First-principles data

rock salt AgBr was studied in r2SCAN+rVV10, where its highest Γ-point phonon frequency including LO-TO splitting equals 133 1/cm and its longitudinal-optical (LO) phonon frequency at the Brillouin zone center equals 133 1/cm. As measured, it has a zone-centre LO phonon of 138 cm⁻¹ (NaCl type).